Formula & System & Theory & Remark & Electrostatic potential step at D/ε$_0$ = 2 V/nm [mV] \\
\hline
3-layer InSe with AbbA BccB CaaC stacking & sites labeled bottom to top, uppercase for anions, external vertical field D/ε0, upward taken as positive, frozen geometry, potential in the vacuum above minus that below, external linear potential removed & DFT (LDA) & not checked against measurements & 4357.0 \\
bilayer WSi$_2$N$_4$ in the parallel AbBcBbA BcCaCcB configuration & sites labeled bottom to top, uppercase for anions, external vertical field D/ε0, upward taken as positive, frozen geometry, potential in the vacuum above minus that below, external linear potential removed & rev-vdW-DF2 & not checked against measurements & 3259.7 \\
a 3-layer stack of WS2 in AbA BcB AbA stacking & sites lettered from the bottom, anions in capitals, in an applied vertical field D/ε0, positive upward, atoms held fixed, steps are vacuum above minus below, without the applied field's own drop & r2SCAN+rVV10 & not checked against measurements & 3059.1 \\
3L MoS$_2$ (AbA CaC AbA) & sites labeled bottom to top, uppercase for anions, external vertical field D/ε0, upward taken as positive, frozen geometry, potential in the vacuum above minus that below, external linear potential removed & rev-vdW-DF2 & not checked against measurements & 3140.5 \\
AbA-BaB-stacked antiparallel bilayer with WS$_2$ on top of MoS$_2$ & sites lettered from the bottom, anions in capitals, strained to a common lattice, in an applied vertical field D/ε0, positive upward, atoms held fixed, steps are vacuum above minus below, without the applied field's own drop & DFT (LDA) & not checked against measurements & 2109.8 \\
α-In2Se3-type monolayer of Ga2S3 in its polar form & the polar form is taken with its fourfold metal below and sixfold above, in an applied vertical field D/ε0, positive upward, atoms held fixed, steps are vacuum above minus below, without the applied field's own drop & DFT-PBEsol & not checked against measurements & 18.7 \\
4-layer stack of BN in Ab Bc Ca Ab stacking & sites labeled bottom to top, uppercase for anions, external vertical field D/ε0, upward taken as positive, frozen geometry, potential in the vacuum above minus that below, external linear potential removed & DFT (LDA) & not checked against measurements & 2112.7 \\
an antiparallel bilayer of ZrSe2 in AbC AcB stacking & sites lettered from the bottom, anions in capitals, in an applied vertical field D/ε0, positive upward, atoms held fixed, steps are vacuum above minus below, without the applied field's own drop & r2SCAN+rVV10 & not checked against measurements & 2131.8 \\
AbA/BcB/CaC-stacked 3-layer MoSe$_2$ & sites labeled bottom to top, uppercase for anions, external vertical field D/ε0, upward taken as positive, frozen geometry, potential in the vacuum above minus that below, external linear potential removed & rev-vdW-DF2 & not checked against measurements & 3296.7 \\
AbA BcB stacking state of parallel-aligned bilayer H-MoTe$_2$ & sites labeled bottom to top, uppercase for anions, external vertical field D/ε0, upward taken as positive, frozen geometry, potential in the vacuum above minus that below, external linear potential removed & DFT (LDA) & not checked against measurements & 2459.6 \\
bilayer α-In$_2$Se$_3$ with AbBcA BaCcB stacking (tetrahedral sides facing away from each other) & sites labeled bottom to top, uppercase for anions, external vertical field D/ε0, upward taken as positive, frozen geometry, potential in the vacuum above minus that below, external linear potential removed & rev-vdW-DF2 & not checked against measurements & 3527.4 \\